DFT results

crystal & space group & case & functional & remark & formation energy [eV] \\
\hline
ordered InP0.75Sb0.25 & #121 & neutral P on the Sb site, 32-atom cell, from the pure elements & MACE-MPA-0 (machine-learned potential) & - & -0.24 \\
ordered Mg0.75Zn0.25O & #221 & neutral vacancy on the Mg sublattice, 32-atom cell, from the pure elements & DFT-PBEsol & doubtful: it includes the strain energy of another functional's geometry & 7.70 \\
TaNbAsP & Cm & neutral Nb vacancy (next to 4 As and 2 P), 36-atom cell, from the pure elements & MACE-MPA-0+D3(BJ) (machine-learned potential) & - & 2.83 \\
ordered Si0.75Ge0.25O2 & #5 & neutral vacancy on the Si sublattice (site 2 of 2), 48-atom cell, from the pure elements & SevenNet-0+D3(BJ) (machine-learned potential) & - & 14.73 \\
TiVS4 & #164 & neutral vacancy on the Ti sublattice, under -2.4% of biaxial strain in the (0001) plane, 24-atom cell, from the pure elements & r²SCAN+rVV10 & doubtful: it includes the strain energy of another functional's geometry & 7.31 \\
GeSi2N4 & #9 & neutral vacancy on the Ge sublattice, 28-atom cell, from the pure elements & DFT-PBE & - & 7.93 \\
ordered MoS0.5Se1.5 & #156 & neutral Se on the Mo site (next to 3 S and 3 Se), 24-atom cell, from the pure elements & PBE+D3(BJ) & - & 5.43 \\
NiPO3 & C2/m & neutral O vacancy (site 2 of 2), 30-atom cell, from the pure elements & rev-vdW-DF2 & not the ground state & 2.11 \\